Calculated properties

compound & space group & method & result & lab value \\
\hline
Sn2Sb2Se5 & Cm & GGA-PBEsol & isotropic shear modulus μ (Hill approximation) 21.81 GPa; polycrystalline Young's modulus (Hill) 55.45 GPa; polycrystalline Poisson's ratio ν (Hill average) 0.271; isotropic aggregate VP 3.430 km s⁻¹; transverse wave speed cT in a polycrystalline solid 1.921 km s⁻¹; Debye temperature from elastic constants 211.3 K & - \\
Li2O & #136 & HSE & cell parameter a 4.271 Å; c lattice constant 3.052 Å; mass per unit volume 1.783 g/cm3; mean NN distance 1.886 Å; mean interatomic distance between lithium and its 3 nearest neighbouring atoms 1.896 Å & Li2O (Fm-3m): density = 2 g/cm³ (293 K) \\